Calculations on the (10-10) AuIn surface in P63/mmc, no. 194 (film thickness 14.9 Å) with optB86b-vdW (remark: doubtful) yield a N(E) within ~0.2 eV of EF of 0.399 states/eV per atom.

Calculations on Au substituting for Ag in AgCu4Al3 in Pmma (1 in 4) with BEEF-vdW (remark: doubtful: it includes the strain energy of another functional's geometry) yield an energy of substitution of -0.47 eV.

With r2SCAN, we obtain for the (010) surface of CaBiO3 in P21/c (6.0 Å film) a theoretical bandgap of 1.44 eV.

With PBEsol, we obtain for Rb9BaCu2Sb4 in Cm, no. 8 (closely spaced dopants) (remark: doubtful: the moment doesn't fit the electron count, so bands are partly filled on this k-mesh) a net magnetic moment of the simulation cell (spin only) of 1.028 μB and a largest local magnetic moment (spin contribution) of 0.138 μB.

Calculations on the (110) Ir2Rh surface in I4/mmm, no. 139 (film thickness 9.5 Å) with SevenNet-0 (machine-learned potential) yield a γ_surf of 2.27 J m⁻².

With DD-RSH-CAM, we obtain for a phosphorus-for-oxygen substitution (P_O) (site 2 of 3) in CsLi2H3O3 in P21/m, no. 11 (8.33% P doping) (remark: doubtful) a theoretical max. energy gap near EF of 3.864 eV.

With TM, we obtain for a neutral vacant zirconium site (Va_Zr) (11-fold site) in Zr6Al2P in P-62m, no. 189 (27-atom supercell, elemental reference states) (remark: doubtful: it includes the strain energy of another functional's geometry) a formation energy of 3.56 eV.

With r2SCAN, we obtain for K4SrCd3Bi4 in I-42m an electron effective mass m* of 0.06 m0.

With HSE06, we obtain for WPd4 in I4/m, no. 87 a N(E) within ~0.2 eV of EF of 0.540 states/eV per atom.

With PET-OMat-S (machine-learned potential), we obtain for LaIr2GaGe in P4/nmm, no. 129 a volume of 19.1 Å3/atom.

With PBEsol, we obtain for In substituting for Zn in Ir2Zn2Ga in P4/mbm (1 in 12) a N(E) within ~0.4 eV of EF of 0.316 states/eV per atom.

With HSE06, we obtain for Sb substituting for Sn in HfCuSn in I4/mmm (1 in 10) an energy of substitution of -0.44 eV.